stishovite (SiO2) (P42/mnm), element: Si, hole: whole
functional: r2SCAN, with a whole hole
energy of the first inflection in the silicon K-edge XANES in the full core-hole (FCH) approximation: 1849.4 eV
Si K-edge first-peak energy with a full core hole: 1850.0 eV
absorption cross-section at the first Si K-edge peak with a full core hole: 0.723 Mb
Si K-edge XANES main peak position with a full core hole: 1850.0 eV